Within PBEsol, triclinic Ni2CoIr3La18 (#2) (under an applied pressure of 6 GPa) is found to have a mean atomic volume of 26.1 Å3/atom.

Within PBEsol, orthorhombic Al2In3P3Sb2 (#44) is found to have a median energy of optical excitations of 3.657 eV.

orthorhombic RuMo3Nb4 (#47) (+2% equibiaxial strain in (001)) was studied in PBEsol, where its electronic density of states near the Fermi level (within about 0.2 eV) equals 0.611 states/eV per atom, its E_strain equals 13.62 meV/atom and its average in-plane normal stress (+ tensile, − compressive) equals 6.581 GPa.

Within PBEsol, trigonal Sn4CGe3 (#156) (under +3.6% shear between [0001] and [1-100]) is found to have a theoretical bandgap energy of 0.00 eV.